{"compound": "amorphous InGaZnO4", "system": "Zn atom (bonded to 4 O; 2.84 Å from the defect) at interstitial H (charge -1; as H on metal; nearest metals Zn at 1.7 Å, Zn at 1.7 Å, Zn at 2.6 Å, Zn at 2.8 Å and Zn at 3.3 Å)", "method": "LAK on r2SCAN geometries", "remark": "such values missed their lab check; a learned potential made the glass; usually not the lowest form at this charge; includes a lasting rearrangement of the glass", "C_Q(⁶⁷Zn) [MHz]": 24.5}